Calculated properties

[rev-vdW-DF2] the reaction RhCl3* → RhCl2* + Cl* on Si-terminated MnP-type RhSi(011) (axes b < a < c) precovered with 8.2 I per nm², 1.58 nm² cell (remark: the saddle has no imaginary mode on a rigid slab): Rh-Cl bond length in the transition state (breaking bond) = 2.85 angstrom, net Bader charge of the adsorbate at the transition state = -1.59 e, ZPE correction to the forward barrier = -0.02 eV